With VASP (PBEsol with hybrid band edges), we obtain for ZnTe, doped with 10^20.7 cm⁻³ Cu, grown at 1000 °C with anion share 1 a log10 of the holes per cm³ of 19.85, a log10 of the compensating charge per cm³ of 19.8, a log10 of the solubility per cm³ of 20.00 and a supersaturation of 0.146 eV. Calculations on GaLaNi (Pnma) with r2SCAN meta-GGA yield a net moment of 0.00 μB per atom. Calculations on a S_Cl center in Cl3K6Sb (Pmn2_1) with the study of a defect (r2SCAN+rVV10, against HSE06's band edges, with one trapped carrier's self-interaction removed) yield a defect's formation energy in mid-gap, under the growth that favours it of -0.04 eV. Calculations on Ge: germanium with 2 N and 1 Si added, in charge state +2, structure a2e41a with our DFT code (PBEsol) yield an energy from the start of -3.57 eV. With the study of a defect (r2SCAN, against HSE06's band edges), we obtain for a H_i center in AgTe2Y (Pnma) a defect's formation energy in mid-gap, under the growth that favours it of 1.72 eV and a formation energy of interstitial H⁺ at the valence-band top, from H2 gas of 1.05 eV. Calculations on CdTe:Li (N_Li = 10^16.7 cm⁻³, T_growth = 420 °C, anion share = 0.6) with our DFT code (r2SCAN) yield a log10 of the holes per cm³ of 16.69, an acceptor level of 0.0498 eV, a log10 of the solubility per cm³ of 19.93 and a supersaturation of -0.609 eV. Calculations on the AsLaZr(001) surface (I4/mmm) with PET-MAD (on structures that it relaxed, not DFT) yield a barrier to splitting gaseous N2 by a learned potential, which relaxed the structures of 1.89 eV and a barrier to splitting adsorbed N2 by a learned potential, which relaxed the structures of 2.71 eV. With learned potential, on a structure that it relaxed and DFT didn't, we obtain for the (01-11) surface of ZrCu2As2 (P-3m1) an adsorption energy of H by a learned potential, which relaxed the structure of 0.75 eV, an adsorption energy of CH3 by a learned potential, which relaxed the structure of 1.18 eV and an adsorption energy of H less that of CH3 by a learned potential, which relaxed the structure of -0.42 eV.